interstitial H near the interface of SiO2 on relaxed Si0.5Ge0.5(001), d = 1.0 Å into a-SiO2 (interface 2), coordination 1 Ge + 1 Si for charge +1 and 1 Si for charge -1 | HSE06 (remark: one site in one model; shallow levels aren't counted) | stable charge with the Fermi level at the VBM of Si0.5Ge0.5 1 e | stable charge with the Fermi level at the CBM of Si0.5Ge0.5 -1 e